{"compound": "hydroxylated monoclinic HfO2 (001) facet with 7.6 μ-OH groups per nm²", "system": "Cl atom (in Cl2Hf; bonded to Hf) of the adsorbed product of the step O-H* + O-HfCl3* → (O)2HfCl2* + HCl (earlier: HfCl4 binds at O-H and loses Cl as HCl), adsorbate coverage of 0.95 per nm²", "method": "r2SCAN+rVV10", "remark": "the product may have lower forms", "Cl-Hf bond distance [Å]": 2.36, "z − z(top heavy atom of the adsorbate-free surface) [Å]": 3.1}
{"compound": "amorphous mixed oxide of indium, gallium and zinc in the atomic proportions 1:4:1", "system": "O atom (bonded to 1 In, 1 Ga and 2 Zn at 1.97 to 2.30 Å), sample 6, generated by quenching, no defect introduced", "method": "r²SCAN", "remark": "such values missed their lab check; a learned potential made the glass", "¹⁷O quadrupole coupling C_Q (eQV_zz/h) [MHz]": -2.00, "η (EFG)": 0.73}
{"compound": "cubic gallium monophosphide", "system": "In at the Ga position (In_Ga), charge 0, atom: P with 3 Ga at 2.35 Å and 1 In at 2.50 Å, 2.5 Å from the defect", "method": "HSE06 ΔSCF on r2SCAN geometries", "remark": "such values missed their lab check, which had only other elements; one k-point can split like atoms by about 0.3 eV", "P 2p binding energy shift with respect to the pristine bulk [eV]": -0.11}
{"compound": "bare Ge(100) in the p(2×2) buckled-dimer reconstruction", "system": "Ta atom (bonded to 5 Cl, and to Ge of the surface) of intact adsorbed TaCl5, adsorbate coverage of 0.78 per nm²", "method": "PBEsol ΔSCF on r2SCAN+rVV10 geometries", "remark": "its lab check passed, but had no case like this; its calibration, in a metal, may not carry over; less sure, as electrons probably drifted into a level that the hole pulls down; less sure for a transition metal in a compound", "Ta 4f7/2 binding energy (referenced to the vacuum level of the adsorbate-free surface, calibrated to one measured line) [eV]": 30.11}
{"compound": "amorphous InGaZnO4 with a surface OH density of 6.9 nm⁻²", "system": "surface O atom (bonded to Ga, Zn and In, and to Zr of the adsorbate; 1.9 Å below the adsorbate-free surface's top heavy atom) beside the adsorbed product of the step O-H* + O-ZrCl3* → (O)2ZrCl2* + HCl (earlier: ZrCl4 binds at O-H and loses Cl as HCl), adsorbate coverage of 0.86 per nm²", "method": "r2SCAN ΔSCF on r2SCAN+rVV10 geometries", "remark": "its lab check passed, but had no case like this; one small patch, and a learned potential made the glass; the surface is metastable, as it has a lower form; the product may have lower forms", "O 1s binding energy (referenced to the vacuum level of the adsorbate-free surface, calibrated to one measured line) [eV]": 534.98, "XPS chemical shift of O 1s from the substrate component [eV]": 0.43, "O 1s core-level shift excluding final-state screening, relative to the same line of the substrate [eV]": 0.37, "O 1s core-level shift from the substrate line (final-state part only) [eV]": 0.06}
{"compound": "wurtzite GaN with Mg on 8.33% of the cation sites and Ta on 4.17% of the cation sites", "system": "stress-free, one quasi-random Ga42Mg4Ta2N48 cell, lowest unconstrained path found for polarization reversal in 48 formula units", "method": "GGA-PBEsol", "remark": "not checked against measurements", "activation barrier for ferroelectric switching [meV per formula unit]": 104.2}
{"compound": "the intermediate in the aqueous cleavage of the Hf-O bond of Hf(OH)3-OHf(OH)3 (a cluster model of HfO2) by F⁻", "system": "6 further explicit waters, etchant at 1 mol/L, a path on which the metal first binds the new group; at this point: with the bond whole and a new group other than water on the metal", "method": "ωB97M-V/SMD//B3LYP-D4", "WBI(Hf–O_leaving)": 0.46, "IAO-derived charge of the hafnium center [e]": 1.74, "leaving O atom charge (IAO) [e]": -0.83, "Wiberg bond index of the newly formed Hf–F bond": 0.62}
{"compound": "tungsten diffusion along the (10-12)[1-210] symmetric tilt grain boundary in hexagonal close-packed ruthenium", "method": "r²SCAN", "remark": "this method missed its lab check", "ΔE for moving the solute from its most stable bulk Ru site to the segregation site (negative = downhill) [eV]": -0.20}
{"compound": "α-cristobalite SiO2(101) with 4.9 single silanols per nm²", "system": "reaction Y-O-H* + SiCl4 → Y-O-SiCl3* + HCl (next cycle's ligand exchange; following O-H* + YCp3 → O-Y(C5H5)2* + CpH and then O-Y(C5H5)2* + H2O → O-Y(C5H5)(OH)* + CpH and then O-Y(C5H5)(OH)* + H2O → O-Y(OH)2* + CpH; the grafted Y is bonded to three O and one OH of the surface), 1.63 nm² cell", "method": "HSE06-D3(BJ)//r2SCAN+rVV10", "remark": "r2SCAN+rVV10 missed its lab check on barriers; a barrierless path may exist; a higher saddle may lie on the way; a surface group had already gained or lost an atom, unlike in the equation; the starting fragment isn't quite the equation's", "energy barrier relative to the adsorbed reactants [eV]": 0.67, "transition-state energy relative to the separated reactants [eV]": -0.47, "E_a,rev from an intermediate [eV]": 1.33, "effective activation barrier E_eff (maximum height of any state above any preceding state, desorption included) [eV]": 0.71}
{"compound": "Si3H8* → SiH3SiHSiH3* + H* step on a NiSi(111) slab with Ni/Si termination and 0.6 iPr-dad per nm² already adsorbed", "system": "1.54 nm² cell, iPr-dad: 1,4-diisopropyl-1,4-diazabutadiene", "method": "r2SCAN+rVV10//rev-vdW-DF2", "remark": "not checked against measurements; an adsorbed state may be short-lived", "ΔE of reaction with adsorbates at infinite separation [eV]": -1.57}
{"compound": "amorphous mixed oxide of indium, gallium and zinc in the atomic proportions 4:2:3", "system": "O atom (bonded to 1 In and 4 Zn; to 1 In and 3 Zn without the defect; 2.89 Å from the defect) at interstitial H (charge -1; as H on metal; nearest metals Zn at 1.6 Å, In at 2.0 Å, Zn at 2.7 Å, Zn at 2.8 Å and Zn at 3.1 Å)", "method": "r²SCAN", "remark": "not checked against measurements; a learned potential made the glass; usually not the lowest form at this charge; includes a lasting rearrangement of the glass; without the cell's charged background, about 0.2 eV higher per unit of positive charge; with the core hole its sign may differ", "initial-state O 1s core-level binding energy shift relative to the O average in the defect-free film [eV]": -0.51, "initial-state O 1s core-level shift (CLS) from the same atom's binding energy in the pristine structure [eV]": -0.23}
{"compound": "tetragonal rutile tin(IV) oxide", "system": "Ta–Zn complex (Ta_Sn–Zn_Sn), charge +1, spin 1, about C1 symmetry, nucleus: O with 2 Sn at 2.15 to 2.16 Å and 1 Zn at 2.31 Å, with the most spin", "method": "HSE", "p contribution to the site's PAW-sphere spin magnetisation [electrons]": 0.733}
{"compound": "amorphous InGaO_x (In/Ga = 3/1)", "system": "O atom (bonded to 4 In; to 3 In without the defect; 3.58 Å from the defect) at interstitial H (charge -1; as a hydroxyl; nearest metals In at 2.6 Å, In at 2.6 Å, In at 2.9 Å, In at 3.2 Å and In at 3.5 Å)", "method": "r²SCAN", "remark": "such values missed their lab check; a learned potential made the glass; metals trap two of the electrons, and in HSE06 such forms are almost never as stable as charge +1", "¹⁷O quadrupole coupling C_Q (eQV_zz/h) [MHz]": 1.62, "η (EFG)": 0.53}
{"compound": "the gas-phase oxidative addition PtCl2(CO)2 + HF → PtHCl2F(CO)2", "method": "CCSD(T)//ωB97X-D3(BJ)", "remark": "the same calculation in ωB97M-V missed its lab check on activation energies; a far lower saddle may exist; its basis overbinds saddles with such heavy atoms, so the barrier is probably too low", "Δ‡H at 298 K (singlet PES, referenced to separated reactants) [kJ mol⁻¹]": 303.3}
{"compound": "ZnO(10-10) (wurtzite, P6_3mc, bare surface)", "system": "ligand transfer O* + SOF2 → O-SOF* + F*, which hands F to a top Zn atom (originally bonded to 3 O), surface area of 1.34 nm² per cell", "method": "r2SCAN+rVV10", "r(F-Zn) at the TS, bond formed [Å]": 2.04, "r(S-O) at the TS, bond formed [Å]": 1.86, "S-F separation at the saddle point (bond broken in the reaction) [Å]": 1.91, "minimum possible magnitude of the TS imaginary frequency [1/cm]": 120}
{"compound": "dissociation of adsorbed CHCHCCH(O)CH2CH2CC into adsorbed CCHCCH(O)CH2CH2CC and H on Ir(100)", "method": "rev-vdW-DF2", "remark": "this method missed its lab check", "forward activation barrier from the adsorbed reactant [eV]": 1.04}